compound, method, remark, result
F-43m AlAs(111)A on P-3m1 La2O2S(0001), r²SCAN+rVV10, -, interface separation energy 1.83 J m⁻²; closest atomic contact across the interface 1.84 Å; interface dipole potential 1.94 eV
CoGe2(110) (Cmce) on CoB(110) (Pnma), r²SCAN+rVV10, -, interface separation energy 3.83 J m⁻²; closest atomic contact across the interface 1.95 Å; interfacial contact potential -0.59 eV
P21/c Pd7Se2(100) on P63/mmc WS2(0001), r²SCAN+rVV10, this method failed a lab check: work of separation, interface separation energy 0.87 J m⁻²
LaCuOS(001) (P4/nmm) on Ba3P2O8(0001) (R-3m), r²SCAN+rVV10, -, interface separation energy 0.77 J m⁻²; closest atomic contact across the interface 2.06 Å; interface dipole potential 2.58 eV
Cu2ZnSiTe4(001) (I-42m) on Pb2ZrTiO6(110) (I4mm) [perovskite (100)], r²SCAN+rVV10, -, interface separation energy 0.92 J m⁻²; closest atomic contact across the interface 1.92 Å; interface dipole potential 0.24 eV
ZnSnF6(01-12) (R-3) on SiC(110) (F-43m), r²SCAN+rVV10, -, interface separation energy 1.71 J m⁻²; closest atomic contact across the interface 1.65 Å; interface dipole potential 0.23 eV
La-terminated X1 oxyorthosilicate-structured La2SiO5(010) covered by Re(0001), r²SCAN+rVV10, this method failed a lab check: a work of adhesion's change between two substrates, work of interfacial separation per unit area 1.26 J m⁻²; work of adhesion (capped at twice the metal surface energy) 1.26 J m⁻²; contact angle θ 127 deg
zircon-structured YPO4(100) covered by Co(0001), r²SCAN+rVV10, this method failed a lab check: a work of adhesion's change between two substrates, work of interfacial separation per unit area 0.91 J m⁻²; work of adhesion (capped at twice the metal surface energy) 0.91 J m⁻²; contact angle θ 130 deg
LaRh(010) (Cmcm) on ZnGeAs2(100) (I-42d), r²SCAN+rVV10, this method failed a lab check: work of separation, interface separation energy 1.91 J m⁻²
BaAg5(10-10) (P6/mmm) on WSi2(101) (I4/mmm), r²SCAN+rVV10, -, interface separation energy 1.94 J m⁻²; closest atomic contact across the interface 2.54 Å; interfacial contact potential -2.37 eV
CaGe2O5(010) (P-1) on K2Pt(111) (Fm-3m), r²SCAN+rVV10, -, interface separation energy 0.65 J m⁻²; closest atomic contact across the interface 2.50 Å; interface dipole potential 1.89 eV
MgV2O6(001) (C2/m) on GeTe(11-20) (R3m), r²SCAN+rVV10, -, interface separation energy 0.55 J m⁻²; closest atomic contact across the interface 1.81 Å; interface dipole potential -0.33 eV
MnTiO3(10-14) (R-3) on NdAlO3(11-20) (R-3c), r²SCAN+rVV10, -, interface separation energy 1.92 J m⁻²; closest atomic contact across the interface 1.95 Å; interface dipole potential 0.31 eV
Ru4Si3(001) (Pnma) on Cu3Al(001) (Pmmn), r²SCAN+rVV10, -, interface separation energy 4.04 J m⁻²; closest atomic contact across the interface 2.39 Å; interfacial contact potential 0.06 eV
Mg2V2O7(001) (P-1) on MnS(100) (Fm-3m), r²SCAN+rVV10, -, interface separation energy 0.48 J m⁻²; closest atomic contact across the interface 2.08 Å; interface dipole potential -0.13 eV
Cu(111) on W2B(101) (CuAl2 structure), r²SCAN+rVV10, -, work of interfacial separation per unit area 3.96 J m⁻²; work of adhesion (capped at twice the metal surface energy) 3.71 J m⁻²; contact angle θ 0 deg; metal–substrate distance 1.72 Å